{"compound": "Au₆HfPd₂", "space_group": "C2/m", "method": "r²SCAN", "lattice constant a [Å]": 12.45, "lattice constant b [Å]": 3.989, "lattice constant c [Å]": 6.558, "density [g/cm³]": 16.94, "mean distance to the nearest neighbour [Å]": 2.831, "β of the conventional cell [°]": 108.7}